Computed values

Q: What does transition-state theory on rev-vdW-DF2//r2SCAN+rVV10 give for (cyclopentadienyl)tris(dimethylamido)hafnium adsorbed on a full inhibitor layer of hexanethiol (bound by HexSH → C6H13S* + ½ H2; 6.1 per nm²) on bare W(110) (1.48 nm² cell, gas at 10 Pa) (remark: not checked against measurements; with estimated vibrations)?
A: The lg θeq for molecular adsorption at 250 °C, with no reactions considered is -12.9.

Task: estimate the PBEsol result for wurtzite AlN with 4.17% Mg and 2.08% Ta on the cation sublattice (σ = 0, single SQS configuration, Al45Mg2TaN48).
Answer: static dielectric constant perpendicular to c at fixed strain 8.49 and clamped static relative permittivity along the c axis 10.30

Task: estimate the r2SCAN ΔSCF on r2SCAN+rVV10 geometries result for a surface Si atom (bonded to 3 Si, and to Ge of the adsorbate; 0.4 Å below the adsorbate-free surface's top heavy atom) beside reacted GeCl4 (split into Cl2Ge (on Si) and 2 × Cl (on Si)) on bare (100)-oriented silicon surface with asymmetric dimers in a primitive (2×2) pattern (θ = 0.85 nm⁻²) (remark: its lab check passed, but had no case like this; other products may be lower).
Answer: silicon 2p3/2 ionisation energy referred to the adsorbate-free surface's vacuum level after calibration against a single measured line 104.20 eV, Si 2p3/2 CLS relative to the substrate component -0.04 eV, ΔBE_initial(Si 2p3/2) vs. substrate peak -0.07 eV and final-state contribution to the Si 2p3/2 core-level shift relative to the substrate peak 0.03 eV

Q: What does r2SCAN + a Boltzmann size-effect model give for MgPPd5 (space group P4/mmm) ((100) surface orientation, [010] transport direction, no grain boundaries, purely diffuse surface scattering) (remark: not checked against measurements; its bulk resistivity comes from a calculation that missed its lab check)?
A: The ρ_film (5 nm, 295 K) is 27.3 uOhm cm, the ρ_film (10 nm, 295 K) is 20.5 uOhm cm and the ρ_film (20 nm, 295 K) is 16.7 uOhm cm.